First-principles data

With HISS, we obtain for the (010) face of CsInBr<sub>3</sub> [P-1] (slab thickness = 22.5 Å) a VBM depth below vacuum of 6.72 eV.